{"formula": "NbSnSe2Te2", "case": "ultrathin sheet", "xc": "DFT-PBE", "lattice constant a [Å]": 3.752, "lattice constant b [Å]": 7.220, "mean distance to the nearest neighbour [Å]": 2.694, "height between the outermost atoms [Å]": 3.277, "shortest distance from Se to its first shell of neighbours [Å]": 2.490, "longest distance from Se to its first shell of neighbours [Å]": 2.572}
{"formula": "Sr2HfTiO6", "sg": "No. 123", "case": "(001) in-plane biaxial strain of -1%", "xc": "DFT-PBEsol", "lattice constant a [Å]": 5.584, "lattice constant c [Å]": 4.039, "density [g/cm³]": 6.562, "mean distance to the nearest neighbour [Å]": 2.124, "shortest distance from O to its first shell of neighbours [Å]": 1.920, "longest distance from O to its first shell of neighbours [Å]": 2.028}
{"formula": "Ta3Mn8Al", "sg": "No. 156", "xc": "DFT-PBE", "lattice constant a [Å]": 4.760, "lattice constant c [Å]": 7.858}
{"formula": "BaSr4Mn5O15", "sg": "R-3m", "xc": "PBE+U", "lattice constant a [Å]": 5.522, "lattice constant c [Å]": 33.77}